Simulation summary

r2SCAN gives Sc8Ge3AsTe4 in R-3m a CIE L* of 69, an a* (CIELAB colour) of 5, a CIELAB yellow-blue coordinate b* of 1 and a C* value in CIELAB color space of 5.
r2SCAN predicts that Sr2ScPt3As4 in P-4m2 has a CIE L* of 68, an a* (CIELAB colour) of -2, a CIELAB yellow-blue coordinate b* of 0.00 and a C* value in CIELAB color space of 2.
r2SCAN predicts that Sr3Ta2O2N4 in I4/mmm has a CIE L* of 55, an a* (CIELAB colour) of 2, a CIELAB yellow-blue coordinate b* of -6 and a C* value in CIELAB color space of 7.
r2SCAN predicts that Zr2Zn in I4/mmm has a CIE L* of 79, an a* (CIELAB colour) of 1, a CIELAB yellow-blue coordinate b* of -1 and a C* value in CIELAB color space of 1.
r2SCAN gives CaLa2Y2 in R-3m a CIE L* of 81, an a* (CIELAB colour) of 1, a CIELAB yellow-blue coordinate b* of -1 and a C* value in CIELAB color space of 1.
r2SCAN gives Zr4InC2Sb in P-6m2 a CIE L* of 77, an a* (CIELAB colour) of -1, a CIELAB yellow-blue coordinate b* of 8 and a C* value in CIELAB color space of 9.
r2SCAN gives Ca12Cu6In in Im-3 a CIE L* of 84, an a* (CIELAB colour) of -6, a CIELAB yellow-blue coordinate b* of 12 and a C* value in CIELAB color space of 13.
r2SCAN gives Y2PdAl6Si4 in R-3m a CIE L* of 77, an a* (CIELAB colour) of 1, a CIELAB yellow-blue coordinate b* of 5 and a C* value in CIELAB color space of 5.